DFT results

## clean (0001) facet of Ru, reaction Si(nPr)Cl3 → SiC3H7Cl* + Cl* + Cl* (in which further bonds part too; Si(nPr)Cl3 = trichloro(propyl)silane), 1.01 nm² cell
r2SCAN+rVV10 results
partial charge of the reacting Ru atom at the transition state from Bader analysis: -0.05 e
partial charge of the reacting Si atom at the transition state from Bader analysis: 2.71 e
partial charge of the reacting Cl atom at the transition state from Bader analysis: -0.73 e